1. GaHTe [Cm]: HSE theoretical energy gap 2.00 eV